First-principles data

Ag at the (11-23)[1-100] symmetric tilt grain boundary in hcp Ru, substituting for Ru, 3.63 solute atoms per nm²
functional: PBEsol + Landauer transport
remark: the same calculation in r2SCAN missed its lab check on pure metals' clean boundaries; may not be converged
solute-induced increase in specific grain boundary resistance: 0.028 fΩ m²
resistance–area product (RA): 0.675 fΩ m²
mean reflection coefficient for electrons: 53.9 %
area-normalised Landauer conductance, G/A: 0.7981 ×10¹⁵ S/m²

Sn at the Σ5 (001) twist grain boundary in bcc Mo, substituting for Mo, 1.01 solute atoms per nm²
functional: r2SCAN + Landauer transport
remark: this method missed its lab check on pure metals' clean boundaries; may not be converged
solute-induced increase in specific grain boundary resistance: 0.010 fΩ m²
resistance–area product (RA): 1.12 fΩ m²
mean reflection coefficient for electrons: 58.2 %
area-normalised Landauer conductance, G/A: 0.5171 ×10¹⁵ S/m²

Ta substituting for Al at the (211) twin boundary in θ-CuAl2, 2.71 solute atoms per nm²
functional: PBEsol + Landauer transport
remark: the same calculation in r2SCAN missed its lab check on pure metals' clean boundaries; may include another fault beside the boundary; the solute changed the boundary's structure; may not be converged
solute-induced increase in specific grain boundary resistance: 0.291 fΩ m²
resistance–area product (RA): 1.16 fΩ m²
mean reflection coefficient for electrons: 53.3 %
area-normalised Landauer conductance, G/A: 0.4606 ×10¹⁵ S/m²

W substituting for Si at the (011) twin boundary in MnP-type NiSi, 1.51 solute atoms per nm²
functional: LAK + Landauer transport
remark: the same calculation in r2SCAN missed its lab check on pure metals' clean boundaries; the solute changed the boundary's structure; may not be converged
solute-induced increase in specific grain boundary resistance: 0.14 fΩ m²
resistance–area product (RA): 2.03 fΩ m²
mean reflection coefficient for electrons: 53.2 %
area-normalised Landauer conductance, G/A: 0.2621 ×10¹⁵ S/m²

Mg at the Σ3 (111) symmetric tilt boundary about [1-10] in bcc W, substitutional solute on the W site, 2.87 atoms nm⁻²
functional: PBEsol + Landauer transport
remark: the same calculation in r2SCAN missed its lab check on pure metals' clean boundaries; the functionals differ widely on the added resistance; may not be converged
solute-induced increase in specific grain boundary resistance: -0.1 fΩ m²
resistance–area product (RA): 1.31 fΩ m²
mean reflection coefficient for electrons: 55.0 %
area-normalised Landauer conductance, G/A: 0.4186 ×10¹⁵ S/m²

Ti at the Σ9 (114)[1-10] symmetric tilt boundary in face-centred cubic Rh, substitutional solute on the Rh site, 0.82 atoms nm⁻²
functional: PBEsol + Landauer transport
remark: the same calculation in r2SCAN missed its lab check on pure metals' clean boundaries; may not be converged
solute-induced increase in specific grain boundary resistance: 0.042 fΩ m²
resistance–area product (RA): 0.461 fΩ m²
mean reflection coefficient for electrons: 52.1 %
area-normalised Landauer conductance, G/A: 1.129 ×10¹⁵ S/m²

W at the Σ9 (114)[1-10] symmetric tilt grain boundary in fcc Ir, substituting for Ir, 0.8 solute atoms per nm²
functional: PBEsol + Landauer transport
remark: the same calculation in r2SCAN missed its lab check on pure metals' clean boundaries; a lower structure may exist; may not be converged
solute-induced increase in specific grain boundary resistance: 0.046 fΩ m²
resistance–area product (RA): 0.589 fΩ m²
mean reflection coefficient for electrons: 54.8 %
area-normalised Landauer conductance, G/A: 0.9312 ×10¹⁵ S/m²

Co substituting for Ni at the Σ7 (321)[-111] symmetric tilt grain boundary in CsCl-type NiAl, 3.26 solute atoms per nm²
functional: PBEsol + Landauer transport
remark: the same calculation in r2SCAN missed its lab check on pure metals' clean boundaries; what a magnetic solute adds depends strongly on the functional; the functionals differ on the solute's moment; may not be converged; its magnetic state is unsure
solute-induced increase in specific grain boundary resistance: 0.205 fΩ m²
resistance–area product (RA): 0.914 fΩ m²
mean reflection coefficient for electrons: 49.0 %
area-normalised Landauer conductance, G/A: 0.5357 ×10¹⁵ S/m²

Mn replacing Si at the Σ = 3 (112)[1-10] symmetrical tilt grain boundary in C1 (fluorite) CoSi2, areal solute density 2.89 atoms/nm²
functional: LDA + Landauer transport
remark: the same calculation in r2SCAN missed its lab check on pure metals' clean boundaries; what a magnetic solute adds depends strongly on the functional; may not be converged
solute-induced increase in specific grain boundary resistance: 0.42 fΩ m²
resistance–area product (RA): 2.00 fΩ m²
mean reflection coefficient for electrons: 62.1 %
area-normalised Landauer conductance, G/A: 0.3105 ×10¹⁵ S/m²

Σ3 (111) symmetric tilt grain boundary about the [1-10] axis in CsCl-type RuAl, with Mg substituting for Al, areal solute density 6.49 atoms/nm²
functional: LAK + Landauer transport
remark: the same calculation in r2SCAN missed its lab check on pure metals' clean boundaries; may not be converged
solute-induced increase in specific grain boundary resistance: -0.39 fΩ m²
resistance–area product (RA): 1.14 fΩ m²
mean reflection coefficient for electrons: 61.3 %
area-normalised Landauer conductance, G/A: 0.5362 ×10¹⁵ S/m²

Ni at the Σ9 (114)[1-10] symmetric tilt boundary in face-centred cubic Cu, substitutional solute on the Cu site, 0.92 atoms nm⁻²
functional: LAK + Landauer transport
remark: the same calculation in r2SCAN missed its lab check on pure metals' clean boundaries; a lower structure may exist; the solute hardly binds there; the solute's site lies off the boundary plane; may not be converged
solute-induced increase in specific grain boundary resistance: 0.009 fΩ m²
resistance–area product (RA): 0.132 fΩ m²
mean reflection coefficient for electrons: 12.9 %
area-normalised Landauer conductance, G/A: 0.9838 ×10¹⁵ S/m²

Co substituted for Si at the (131) twin boundary in TiSi2 (C54 structure), 2.74 at./nm² of solute, a < b < c
functional: LAK + Landauer transport
remark: the same calculation in r2SCAN missed its lab check on pure metals' clean boundaries; may not be converged
solute-induced increase in specific grain boundary resistance: 0.1 fΩ m²
resistance–area product (RA): 2.01 fΩ m²
mean reflection coefficient for electrons: 55.8 %
area-normalised Landauer conductance, G/A: 0.2776 ×10¹⁵ S/m²

substitutional Mo on Sc sites at the Σ5 (310)[001] STGB in L1₂ Al3Sc, areal solute density 0.95 atoms/nm²
functional: LAK + Landauer transport
remark: the same calculation in r2SCAN missed its lab check on pure metals' clean boundaries; may not be converged
solute-induced increase in specific grain boundary resistance: 0.13 fΩ m²
resistance–area product (RA): 1.94 fΩ m²
mean reflection coefficient for electrons: 52.8 %
area-normalised Landauer conductance, G/A: 0.2724 ×10¹⁵ S/m²

Cu impurity at the Σ19 (331)/[1-10] symmetric tilt boundary of fcc Al, interstitial solute, N/A = 1.15 nm⁻²
functional: LAK + Landauer transport
remark: the same calculation in r2SCAN missed its lab check on pure metals' clean boundaries; may not be converged
solute-induced increase in specific grain boundary resistance: 0.022 fΩ m²
resistance–area product (RA): 0.404 fΩ m²
mean reflection coefficient for electrons: 35.2 %
area-normalised Landauer conductance, G/A: 0.8719 ×10¹⁵ S/m²